Computed values

SrPdAu₄ (Amm2) by DFT-HSE06 -> density of states within about 0.4 eV of the Fermi level 0.232 states/eV per atom
MoFe₂ScN (P4/mmm) by DFT-HSE06 -> density of states within about 0.4 eV of the Fermi level 0.403 states/eV per atom, largest spin moment on one atom 2.770 μB
CuAsTe (Pnma) by r²SCAN+rVV10 -> density of states within about 0.4 eV of the Fermi level 0.186 states/eV per atom
Ca₂La₄Pd₃Pt₃ (I4/mmm) by DFT-r2SCAN -> density of states within about 0.4 eV of the Fermi level 0.530 states/eV per atom
NbSn₃S₈ (P3̄m1) by rVV10 -> density of states within about 0.4 eV of the Fermi level 0.321 states/eV per atom, shear modulus (Hill average) 18.29 GPa, Young's modulus (Hill average) 47.15 GPa, elastic constant C11 110.1 GPa, elastic constant C12 39.35 GPa, elastic constant C13 16.29 GPa
Rh3Pt3Au2Zn4 (I4/mmm) by SOGGA -> density of states within about 0.4 eV of the Fermi level 0.724 states/eV per atom, energy of mixing from Pt3AuZn2 and Rh3AuZn2 in the P4/mmm structure -9.495 meV/atom
HfTi3Ga4Sb4 (I4mm) by DFT-r2SCAN -> density of states within about 0.4 eV of the Fermi level 0.729 states/eV per atom, highest zone-centre vibration of the computed cell 253.5 cm⁻¹, energy of mixing from TiGaSb and HfGaSb in the P4/nmm structure 8.021 meV/atom
MgHfNi₂ (Immm) by DFT-PBEsol -> density of states within about 0.4 eV of the Fermi level 0.681 states/eV per atom, highest zone-centre vibration of the computed cell 304.4 cm⁻¹
Ti₃CuN₂ (P6₃/mmc), on the lattice of Ti3ZnN2 by SG4 -> density of states within about 0.4 eV of the Fermi level 0.653 states/eV per atom
Au₄Al₂Sn₃BiSb₂ (I4̄2m), on the lattice of Au4In2Sn3BiSb2 by r²SCAN+SOC -> density of states within about 0.4 eV of the Fermi level 0.395 states/eV per atom
In₄Bi₃Se (I4̄2m) by r²SCAN+SOC -> density of states within about 0.4 eV of the Fermi level 0.286 states/eV per atom
In₂GaBSb₄ (Pmm2) by DFT-PBEsol -> density of states within about 0.4 eV of the Fermi level 0.105 states/eV per atom, shear modulus (Hill average) 26.84 GPa, Young's modulus (Hill average) 68.83 GPa, Poisson's ratio (Hill average) 0.282, Vickers hardness (empirical estimate) 4.053 GPa, longitudinal speed of sound in a polycrystal 3.892 km/s
TaW₂Ti (Imm2) by vdW-DF -> density of states within about 0.4 eV of the Fermi level 0.920 states/eV per atom
Zr2Si2TeSe (P4mm) by SCAN -> density of states within about 0.4 eV of the Fermi level 0.183 states/eV per atom
K₂GaBC₂ (C2/m) by DFT (LDA) -> density of states within about 0.4 eV of the Fermi level 0.179 states/eV per atom
SrMgAg₂In₂ (C2/m) by AM05 -> density of states within about 0.4 eV of the Fermi level 0.419 states/eV per atom
HfZr2Rh6Ga3 (Immm), at 7.5 GPa by DFT-PBEsol -> density of states within about 0.4 eV of the Fermi level 0.293 states/eV per atom
BaCaZn2Ge2 (Imm2) by DFT-HSE06 -> density of states within about 0.4 eV of the Fermi level 0.148 states/eV per atom, energy of mixing from BaZnGe and CaZnGe in the P63/mmc structure 31.43 meV/atom
Hf2Zr4Ni3Ru3 (I4/mmm) by WC -> density of states within about 0.4 eV of the Fermi level 0.835 states/eV per atom
TaGa₂Co (F222) by DFT-HSE06 -> density of states within about 0.4 eV of the Fermi level 0.456 states/eV per atom, highest zone-centre vibration of the computed cell 266.9 cm⁻¹
ruthenium(IV) oxide (P4₂/mnm) by DFT (LDA) -> density of states within about 0.4 eV of the Fermi level 0.658 states/eV per atom
Ba₂MgInAl₆ (C222) by rev-vdW-DF2 -> density of states within about 0.4 eV of the Fermi level 0.295 states/eV per atom
CaCd3O4 (Pm-3m) by DFT (LDA) -> density of states within about 0.4 eV of the Fermi level 0.182 states/eV per atom
WMo2Mn (Imm2) by optPBE-vdW -> density of states within about 0.4 eV of the Fermi level 1.148 states/eV per atom